DFT results

Ti₅CrSn₂O (Cm) / DFT (PBEsol) / atomic volume 15.1 Å3/atom
Tl₂Se₅ (C2/m) / DFT (PBEsol) / atomic volume 26.6 Å3/atom